Computed values

* aluminium nitride, defect pair of a carbon atom occupying a nitrogen lattice site and a titanium atom occupying an aluminum lattice site, charge +1, spin 1/2, about C3v symmetry, nucleus: Al with 4 N at 1.89 to 1.90 Å, 2.97 Å from the atom with the most spin: HSE06 (remark: the isotropic part lacks core polarization) principal ²⁷Al hyperfine value (smallest in size) 8.67 MHz, principal ²⁷Al hyperfine value (middle in size) 8.67 MHz, principal ²⁷Al hyperfine value (largest in size) 9.86 MHz